Computed values

- Ta4CN3 (Fmm2, orthorhombic): PBEsol average distance from N to its 6 nearest neighbors 2.226 Å
- Zr7HfN8 (C2/m, monoclinic): r2SCAN average distance from N to its 6 nearest neighbors 2.290 Å
- Nb4As3N (C2, monoclinic): r2SCAN average distance from N to its 6 nearest neighbors 2.468 Å, average distance from As to its 6 nearest neighbors 2.579 Å
- Al2Hf6CN (C2/m, monoclinic): PBEsol average distance from N to its 6 nearest neighbors 2.240 Å, average distance from C to its 6 nearest neighbors 2.252 Å